First-principles data

clean (010) face of orthorhombic NiSi (Pnma, shortest axis b), surface Ni atom (bonded to 4 Si, and to Cl of the adsorbate; 0.2 Å above the adsorbate-free surface's top heavy atom) beside intact adsorbed SiMe3Cl, at a coverage of 0.89/nm² by r2SCAN+rVV10 (remark: the thin slab distorts; the surface is metastable, as it has a lower form; at best metastable, as a reacted form is lower) -> shortest bond length Ni-Si 2.24 Å, longest bond length Ni-Si 2.36 Å, bond length Ni-Cl (to the adsorbate) 2.44 Å
H-terminated Ge(100)-(2×1) (one H per dimer atom), etch step (*Ge)2(*GeH)GeH + HF(g) + HF(g) → (*Ge)2(*GeH)GeF + HF(g) + H2(g) (HF replacing H, with a second HF as the proton's relay), 1.28 nm² surface cell by HSE06-D3(BJ)//r2SCAN+rVV10 (remark: its k-points omit Γ, so the gap may be too wide) -> theoretical gap of the thin slab with its surface states (before the step) 1.74 eV, highest occupied level of the slab (before the step, relative to vacuum) -5.11 eV, lowest unoccupied level of the slab (before the step, relative to vacuum) -3.36 eV, theoretical gap of the thin slab with its surface states (at the transition state) 1.66 eV, theoretical gap of the thin slab with its surface states (after the step, with any gaseous product gone) 1.75 eV, highest occupied level of the slab (after the step, with any gaseous product gone, relative to vacuum) -5.42 eV